Simulation summary

unimolecular gas-phase decomposition of SiF₃(SH) to SiF₃ + SH; B2GP-PLYP-D3(BJ)//ωB97X-D3(BJ) (remark: not checked against measurements); bond dissociation energy at 0 K 4.05 eV
splitting of a free GeH₂Br₂ molecule into neutral GeH₂Br and Br fragments; B2GP-PLYP-D3(BJ)//ωB97X-D3(BJ) (remark: not checked against measurements); bond dissociation energy at 0 K 3.43 eV
gas-phase dissociation SiHEt → SiH + C2H5; B2GP-PLYP-D3(BJ)//ωB97X-D3(BJ) (remark: not checked against measurements); bond dissociation energy at 0 K 2.83 eV
the gas-phase dissociation BMe2(NSi2H6) → BMe2 + NSi2H6; ωB97M-V//ωB97X-D3(BJ) (remark: not checked against measurements); bond dissociation energy at 0 K 5.82 eV